| Compound | Space group | System | Method | Remark | Substitutional energy [eV] |
|---|---|---|---|---|---|
| L12 Pt3Ag | Pm-3m, No. 221 | Sr_Ag, 1 in every 8 substituted | PET-MAD-S 1.6 (machine-learned potential) | - | -0.97 |
| B8 MgTe | - | Re_Mg, 1 in every 18 substituted | GGA-PBEsol | - | 4.51 |
| MnIn2GeO6 | R3, No. 146 | Ga_Mn, 1 in every 4 substituted | HSE | doubtful: it includes the strain energy of another functional's geometry | 1.82 |
| RbFeSe2 | C2/c, No. 15 | Cl_Se, 1 in every 16 substituted | PET-OMat-S (machine-learned potential) | - | -1.00 |
| thortveitite-type In2Si2O7 | - | Zr_In, 1 in every 8 substituted | PET-OMat-S+D3(BJ) (machine-learned potential) | - | -4.47 |
| Cs4Cu2SbBi | Amm2 | Hg substituting for Cu, 1 in 8 | r2SCAN+rVV10 | doubtful | -0.01 |
| BaRh3B2 | P6/mmm, No. 191 | Au_Rh, 1 in every 18 substituted | r²SCAN | - | 1.76 |
| Ti4Pd | I4/mmm | Ta substituting for Ti (next to 1 Pd and 13 Ti), 1 in 20 | PET-OMat-S (machine-learned potential) | - | 0.08 |
| WMo2Ge3Si3 | Cm, No. 8 | vanadium at the Mo position (next to 6 Ge and 4 Si), 1 in every 6 substituted | r²SCAN | doubtful: it includes the strain energy of another functional's geometry | 0.09 |
| La5PdCu2 | Fmmm, No. 69 | Au_Pd, 1 in every 4 substituted | GGA-PBEsol | - | -0.11 |
| ZrRuNiIn | F-43m | Sc substituting for Zr, 1 in 8 | GGA-PBEsol | - | -0.10 |
| ZrTe3 | P21/m, No. 11 | Br_Te (site 3 of 3), 1 in every 24 substituted | PET-OMat-S (machine-learned potential) | doubtful: it includes the strain energy of another functional's geometry | -0.61 |
| KAu2PSe4 | I222 | Sb substituting for P, 1 in 4 | SevenNet-0 (machine-learned potential) | - | -0.19 |
| Ta2Si | I4/mcm | Mo substituting for Si, 1 in 8 | GGA-PBEsol | - | 3.11 |
| Ga2Te5 | I4/m | Ta substituting for Ga, 1 in 8 | GGA-PBEsol | - | 2.23 |
| ZrPdNiSn | F-43m | Ta substituting for Zr, 1 in 8 | SOGGA | doubtful: it includes the strain energy of another functional's geometry | 1.45 |